Computed values

formula  symmetry  case  theory  remark  result
rhombohedral AgBiO3  R-3  -  PBE  doubtful  density of states N(E) averaged over approximately E_F ± 0.2 eV 0.220 states/eV per atom
CaCdGe  P-62m  on the lattice of CaCdPb  PBE  doubtful  density of states N(E) averaged over approximately E_F ± 0.2 eV 0.191 states/eV per atom
orthorhombic RuNiGe2  Pmc21  +2.4% (001) biaxial strain, out-of-plane dimension fixed  r2SCAN  -  density of states N(E) averaged over approximately E_F ± 0.2 eV 0.226 states/eV per atom; strain energy E_s 16.82 meV/atom; average in-plane normal stress (+ tensile, − compressive) 7.784 GPa
rhombohedral TiCrC2  R-3m  +3% [11-20] uniaxial strain, lateral dimensions fixed  PBE  doubtful  density of states N(E) averaged over approximately E_F ± 0.2 eV 0.576 states/eV per atom; mean Fermi speed 2.560 10⁵ m/s; strain energy E_s 12.94 meV/atom; axial stress under uniaxial loading (tensile positive) 14.48 GPa
hexagonal LaSb2As3  P-6m2  under biaxial strain of +1.5% in the (10-10) plane  PBE  doubtful  density of states N(E) averaged over approximately E_F ± 0.2 eV 0.337 states/eV per atom
CaCu5-type SrCu5  -  under biaxial strain of -1% in the (0001) plane  LDA (VWN)  -  density of states N(E) averaged over approximately E_F ± 0.2 eV 0.498 states/eV per atom
tetragonal BaAl4  I4/mmm  -  revPBE  -  density of states N(E) averaged over approximately E_F ± 0.2 eV 0.267 states/eV per atom
monoclinic Pt2Ni2SiGe3  Pm  under biaxial strain of +3% in the (010) plane  r2SCAN  -  density of states N(E) averaged over approximately E_F ± 0.2 eV 0.311 states/eV per atom; strain energy E_s 15.96 meV/atom; average in-plane normal stress (+ tensile, − compressive) 5.329 GPa
Fe4Co3Ni  Pmm2  -  PBEsol  -  density of states N(E) averaged over approximately E_F ± 0.2 eV 1.096 states/eV per atom; spin polarisation near the Fermi level -43.97 %; largest local magnetic moment (spin contribution) 2.521 μ_B
tetragonal YMnAs2  P4/nmm  -  LDA  -  density of states N(E) averaged over approximately E_F ± 0.2 eV 0.456 states/eV per atom; spin polarisation near the Fermi level -1.02 %; largest local magnetic moment (spin contribution) 1.761 μ_B
GaIn2BAs4  Cm  at 4 GPa  r2SCAN  -  density of states N(E) averaged over approximately E_F ± 0.2 eV 0.048 states/eV per atom
AgCuNiSn  R3m  at 10 GPa  r2SCAN  -  density of states N(E) averaged over approximately E_F ± 0.2 eV 0.372 states/eV per atom